[r2SCAN+rVV10] MgZn₂Cl₆ (space group P-31m, trigonal): modulus of rigidity (G) = 14 GPa, Young's modulus = 35 GPa